First-principles data

trigonal ZrPt₂O₆ (P3̄1m) by SCAN -> volume 11 Å³/atom
trigonal HgSnGaF₆ (P3) by LDA -> density of states within about 0.2 eV of the Fermi level 0.356 states/eV per atom
monoclinic ordered AuGaSe₁.₅S₀.₅ (Cm) by PBEsol -> longitudinal speed of sound in a polycrystal 2.561 km/s, transverse speed of sound in a polycrystal 1.209 km/s, elastic Debye temperature 138.3 K
rhombohedral SrAg₂Ga (R3̄m) by PBEsol -> bulk modulus 48 GPa